Calculated properties

holes self-trapped as a peroxide in the +2 charge state in amorphous indium zinc oxide (In:Zn atomic ratio 2:1), on atoms within a few Å of an O site at the top of the valence band, originally bonded to In at 2.02 Å, In at 2.03 Å, Zn at 2.34 Å, Fermi level at the conduction band minimum, against the perfect film by DD-PBE0 (remark: a learned potential made the glass; not checked against measurements, and a related check on crystals missed; one site in one model; includes a lasting rearrangement of the glass) → defect formation energy, q = +2 2.72 eV